Calculations on rhombohedral Sc<sub>4</sub>Rh<sub>2</sub>PdGa (R-3m, no. 166) with r2SCAN yield a states at the Fermi level per eV per atom of its element (Sc 3d) of 0.41, a states at the Fermi level per eV per atom of its element (Rh 4d) of 0.40, a states at the Fermi level per eV per atom of its element (Pd 4d) of 0.24, a states at the Fermi level per eV per atom of its element (Ga 4s) of 0.052 and a states at the Fermi level per eV per atom of its element (Ga 4p) of 0.44.